Calculated properties

HSE06 on r²SCAN geometries gives an O atom (bonded to 3 In and 1 Ga; 2.23 Å from the defect) at an O vacancy (charge +2; the missing O was bonded to 2 In and 2 Ga; nearest metals Ga at 2.2 Å, Ga at 2.3 Å, In at 2.3 Å, In at 2.4 Å and Ga at 3.6 Å) in amorphous In-Ga-O with In:Ga = 3:1 (remark: such values missed their lab check; a learned potential made the glass) an electric quadrupole coupling constant C_Q of the O-17 nucleus of 2.92 MHz. PBEsol + Kubo-Greenwood predicts that randomly placed Zr atoms on Mo sites in Mo (Im-3m) (3.0 per 100 lattice sites, atoms at rest, averaged over directions) has an electrical resistivity in the T → 0 limit of 3.8 micro-ohm cm and a residual electrical resistivity normalized by defect concentration of 1.3 μΩ cm per % of sites. rev-vdW-DF2 gives the band of the Hf-O stretch of OH bonded to two Hf (one mode per cell) at the reacting site after the step O-H* + MoO2Cl2 → O-MoO2Cl* + HCl on amorphous HfO$_2$ with a surface OH density of 6.7 nm⁻² (lateral cell size 1.2 nm²) (remark: one small patch, and a learned potential made the glass; the product may have lower forms) a ⟨d⟩ of the stretching bonds of 2.132 Å. GGA-PBEsol predicts that Si- and Ti-codoped o-ZrO$_2$ (Pca2₁), Si at 3.12% and Ti at 3.12% of the cation sublattice (zero stress, single Zr$_{30}$SiTiO$_{64}$ SQS, single domain, axis 1 ∥ long axis, axis 3 ∥ P (fluorite reference)) (remark: not checked against measurements; the polar phase is strongly distorted) has a second-order elastic constant C11 of 287 GPa, a second-order elastic constant C22 of 380 GPa, a second-order elastic constant C33 of 384 GPa, a second-order elastic constant C23 of 135 GPa, a second-order elastic constant C13 of 109 GPa and a second-order elastic constant C12 of 119 GPa. HSE06 predicts that Mg on Al's site in alpha-Al2O3 (R-3c) (charge +1, spin 1, about C1 symmetry, nucleus: Al with 6 O at 1.83 to 1.99 Å, 6.6 Å from the atom with the most spin) (remark: the isotropic part lacks core polarization) has an isotropic hyperfine parameter a for ²⁷Al of -11.6 MHz and a ²⁷Al dipolar hyperfine coupling b (A$_∥$ = a$_{iso}$ + 2b) of 0.43 MHz. r²SCAN+rVV10 gives a neutral As atom on N's site in H-covered AlN(0001)-2×2 with N adatoms (periodic cell with a 1.00 nm² cross section) (remark: includes a rearrangement of the surface; its k-points omit Γ, so the gap may be too wide) a calculated gap of the thin slab with its surface states (with As in an adatom's place) of 3.52 eV and a calculated thin-slab gap with surface states, As in the second layer from the top of 4.14 eV. optB88-vdW//rev-vdW-DF2 gives *COOH → *CO$_2$ + *H over Ir(100) (remark: not checked against measurements) a ΔE$_r$ (each adsorbed species calculated separately) of 0.28 eV. RPBE on rescaled r²SCAN geometries gives an isolated 0.21 nm thick (11$\bar{2}$0) slab of hexagonal Al-Ir compound Al$_3$Ir (P6$_3$/mmc, No. 194) (1-atomic-layer slab, [1$\bar{1}$00] transport direction, 300 K) (remark: not checked against measurements; partly reconstructed from the ideal cut) a conductance per unit width in the ballistic limit of 2.50 G₀/nm, a specific ballistic conductance G$_b$/A of 0.898 ×10¹⁵ S/m², a ballistic conductance per area normalized to the bulk value of 3.52 and a fraction of bulk conductivity at the same constant scattering time of 2.96. DD-PBE0 on HSE06 geometries predicts that a niobium atom occupying a silicon lattice site (NbSi) in β-N$_4$Si$_3$ (charge 0, spin 1/2, about Cs symmetry, nucleus: N with 2 Si at 1.69 to 1.70 Å and 1 Nb at 1.95 Å, 1.95 Å from the atom with the most spin) has a ¹⁴N isotropic hyperfine coupling constant of -4.62 MHz, a ¹⁴N anisotropic hyperfine constant b (A∥ = a + 2b) of 1.24 MHz, a quadrupolar coupling constant C$_Q$ for nitrogen-14 of 0.99 MHz and a spin density integrated over the atom's Voronoi cell of 0.029 electrons. HSE06 on r²SCAN+rVV10 geometries gives sphalerite-structure AlN:(Be,Ti) with 25 at.% Be and 25 at.% Ti relative to all cations (zero stress, one Al$_{24}$Be$_{12}$Ti$_{12}$N$_{48}$ special quasirandom structure (SQS)) (remark: not checked against measurements) a ΔE$_v$ relative to wurtzite (anion alignment) of -0.27 eV and a ΔE$_c$ relative to wurtzite (anion-aligned) of -0.45 eV. finite-field PBEsol predicts that those unreacted O-H bonds that were held in place (5 per cell) around the step O-HfCl3* + MeOH → O-HfCl2(OMe)* + HCl (earlier: HfCl4 binds at O-H and loses Cl as HCl) on α-cristobalite SiO$_2$(101) with a single-silanol density of 4.9 nm⁻² (lateral cell size 1.6 nm²) (remark: not checked against measurements; the product may have lower forms; each bond is taken as a local mode) has a ΣI_IR of their stretches (after the step, E ∥ surface normal) of 123 km/mol. r²SCAN gives polar orthorhombic ZrO$_2$ (space group 29) with a cation-site Sn fraction of 6.25% (uniform switching with polar-spacer interchange, (001) film, ε$_{biax}$ = -2%, one quasirandom Zr$_{30}$Sn$_2$O$_{64}$ cell) (remark: the same calculation in r2SCAN+rVV10 missed its lab check; real films switch at far lower fields) an intrinsic coercive field from the maximum slope of the switching path, forward of 11.3 MV/cm and an intrinsic E$_c$ from the steepest slope of the path (backward) of 11.2 MV/cm. G0W0@ωB97X-D3(BJ)//ωB97X-D3(BJ) gives gaseous W(CF3)F5 (name: pentafluoro(trifluoromethyl)tungsten) (remark: not checked against measurements) a binding energy of occupied level 1 counted down from the HOMO, degenerate levels counted once of 12.4 eV, a binding energy of occupied level 2 counted down from the HOMO, degenerate levels counted once of 15.5 eV, a binding energy of occupied level 3 counted down from the HOMO, degenerate levels counted once of 15.8 eV, a binding energy of occupied level 4 counted down from the HOMO, degenerate levels counted once of 16.2 eV, a binding energy of occupied level 5 counted down from the HOMO, degenerate levels counted once of 16.5 eV and a binding energy of occupied level 6 counted down from the HOMO, degenerate levels counted once of 17.1 eV. r²SCAN+rVV10 predicts that initially bare Nb(110), after adsorbing 4.3 F per nm² (0.92 nm² cell) (remark: from a provisional projection) has a mean ICOHP in the starting surface of the niobium–niobium back bonds that remain intact, surface Nb subsequently bonded to 1 added F of -2.13 eV and a post-modification mean ICOHP of surviving Nb-Nb back bonds at surface Nb bonded to 1 added F of -2.02 eV. HISS gives C on O's site near the interface of amorphous HfO2 on amorphous In3GaZn2O8 (2.5 Å into the amorphous In3GaZn2O8 from interface 1) (remark: one site in one model; a metastable level in HSE06; the glass itself may hold the carrier; the same calculation in HSE06 missed its lab check) a (-1/-2) charge transition level above the VBM of amorphous In$_3$GaZn$_2$O$_8$ of 2.87 eV. r²SCAN+rVV10 predicts that NaCl-type GaN with 4.17% Mg and 4.17% Sn substitution on the cation sublattice (zero stress, one Ga$_{44}$Mg$_2$Sn$_2$N$_{48}$ special quasirandom structure (SQS)) (remark: the same calculation in HSE06 missed its lab check) has a calculated band gap (counting any defect levels) of 1.09 eV. r²SCAN predicts that an O atom (neighbours Zn at 1.93 Å (which has 4 O), Zn at 1.94 Å (3 O), Zn at 2.15 Å (4 O), In at 2.22 Å (5 O); 2.66 Å from the defect) at an O vacancy holding one H (charge +1; as H on metal; the missing O was bonded to 1 In and 3 Zn; nearest metals In at 1.8 Å, Zn at 2.1 Å, Zn at 2.3 Å, Zn at 3.1 Å and Zn at 3.3 Å) in amorphous In-Zn-O with In:Zn = 1:1 (remark: such values missed their lab check; a learned potential made the glass; includes a lasting rearrangement of the glass) has an electric quadrupole coupling constant C_Q of the O-17 nucleus of -3.44 MHz and an electric field gradient asymmetry parameter of 0.58. PBEsol on rescaled r²SCAN geometries gives an isolated 2.25 nm thick (100) slab of cubic hafnium nitride HfN (Fm$\bar{3}$m, No. 225) (10-layer slab at 300 K, current in the [001] direction) (remark: not checked against measurements) a ballistic conductance per width G/W at -0.2 eV relative to the Fermi level of 27.0 G₀/nm, a ballistic conductance per width G/W at -0.1 eV relative to the Fermi level of 27.1 G₀/nm, a ballistic conductance per width G/W at +0.1 eV relative to the Fermi level of 28.7 G₀/nm and a ballistic conductance per width G/W at +0.2 eV relative to the Fermi level of 28.1 G₀/nm. B2GP-PLYP-D3(BJ)//ωB97X-D3(BJ) predicts that the gas-phase ion-pair formation e⁻ + MnCp(C2Me2)(CO) → Mn(C2Me2)(CO)⁺ + Cp⁻ + e⁻ (C2Me2: 2-butyne) (remark: not checked against measurements; a ground state's spin is unsure; spin-contaminated) has a 0 K thermochemical threshold energy of 7.29 eV. GGA-PBEsol gives (Ca, O)-codoped Al$_{0.75}$Sc$_{0.25}$N in the layered hexagonal structure (buckling fixed at zero, 4.17% cation and 4.17% anion substitution, respectively) (zero stress, one Al$_{34}$Sc$_{12}$Ca$_2$N$_{46}$O$_2$ special quasirandom structure (SQS)) (remark: not checked against measurements) a ΔE vs. wurtzite (B4) of 86.9 meV per formula unit. r²SCAN+rVV10 gives the band of the antisymmetric C-H stretch of CH3 bonded to Si (6 modes per cell) at the reacting site after the step N-H* + SiMe3(NMe2) → N-SiMe3* + HNMe2 on GaN(10-10), with one NH2 on each top Ga and one H on each top N (1.0 nm² cell) (remark: the product may have lower forms) a min. harmonic freq. in the band of 3070 cm^-1 and an upper end of the band's harmonic frequency range of 3112 cm^-1. r²SCAN+rVV10 gives the band of the In-O stretch of OH bonded to Hf and In (mixed with the symmetric In-O stretch of OH bonded to three In; one mode per cell) at the reacting site after the step O-H* + HfCl4 → O-HfCl3* + HCl on hydroxylated bixbyite-phase In$_2$O$_3$(111) with 3.4 × 10¹⁴ bridging OH per cm² (lateral cell size 1.8 nm²) (remark: such values missed their lab check in r2SCAN+rVV10; the product may have lower forms; less sure, as it couples to atoms that were held) a harmonic frequency of 393 cm^-1 and a harmonic freq. (deuterated, H → D) of 384 cm^-1. rev-vdW-DF2 predicts that WO$_2$Cl$_2$* → WO$_2$Cl* + Cl* over Si-terminated tetragonal WSi$_2$(112) in the presence of 4.0 N(CH$_3$)$_2$ per nm² (simulation cell of 1.24 nm² in the surface plane) (remark: the saddle has no imaginary mode on a rigid slab; the surface itself rearranges; the layer rearranges into a higher form than its reference, and a lower one may exist) has a tungsten-chlorine distance in the activated complex (bond being broken) of 3.60 Å, a net QTAIM charge on the adsorbate in the transition state of -2.47 e and a ΔZPE‡ (forward) of -0.02 eV. rev-vdW-DF2 predicts that HI* dissociation to H* + I* on I-precovered (6.5 nm⁻²) Si-terminated TaSi$_2$(10$\bar{1}$2) (simulation cell of 1.53 nm² in the surface plane) (remark: not checked against measurements; the surface itself rearranges; an adsorbed state may be short-lived; the search may have missed a lower arrangement of the layer) has a ΔE$_r$ (each adsorbed species calculated separately) of 0.00 eV.